{"compound": "MgSSeZn", "space_group": "Pmm2, No. 25", "system": "-1% biaxial strain in the (001) plane", "method": "LAK", "E_strain [meV atom⁻¹]": 0.828, "half-trace of the in-plane stress tensor (compression negative) [GPa]": -0.512}
{"compound": "Lu2O2Te", "space_group": "P-3m1", "system": "+1% biaxial strain in the (10-10) plane", "method": "DFT (PBEsol)", "E_strain [meV atom⁻¹]": 2.284, "half-trace of the in-plane stress tensor (compression negative) [GPa]": 2.073}
{"compound": "ordered Ge0.625Si0.375", "space_group": "Pm, No. 6", "system": "+3.6% biaxial strain in the (001) plane", "method": "MACE-MPA-0 (machine-learned potential)", "E_strain [meV atom⁻¹]": 27.39, "half-trace of the in-plane stress tensor (compression negative) [GPa]": 5.141}
{"compound": "Ge5Sn", "space_group": "Imm2, No. 44", "system": "+4.5% biaxial strain in the (010) plane", "method": "GFN1-xTB (tight binding)", "E_strain [meV atom⁻¹]": 37.83, "half-trace of the in-plane stress tensor (compression negative) [GPa]": 4.908}
{"compound": "ordered Cs0.25K0.75H", "space_group": "I4/mmm, No. 139", "system": "+2.4% biaxial strain in the (001) plane", "method": "r2SCAN meta-GGA", "E_strain [meV atom⁻¹]": 2.660, "half-trace of the in-plane stress tensor (compression negative) [GPa]": 0.655}
{"compound": "ordered Sn0.125Si0.875", "space_group": "P-4m2, No. 115", "system": "+0.5% biaxial strain in the (001) plane", "method": "PET-MAD-S 1.6 (machine-learned potential)", "E_strain [meV atom⁻¹]": 0.451, "half-trace of the in-plane stress tensor (compression negative) [GPa]": 0.660}
{"compound": "ZrGeO4", "space_group": "I41/amd", "system": "+1% biaxial strain in the (001) plane, other dimensions held", "method": "PET-MAD-S 1.6 (machine-learned potential)", "E_strain [meV atom⁻¹]": 3.128, "half-trace of the in-plane stress tensor (compression negative) [GPa]": 4.135}
{"compound": "Cd2MgS5Zn2", "space_group": "Imm2, No. 44", "system": "+1% biaxial strain in the (001) plane, other dimensions held", "method": "r2SCAN meta-GGA", "E_strain [meV atom⁻¹]": 1.944, "half-trace of the in-plane stress tensor (compression negative) [GPa]": 1.355}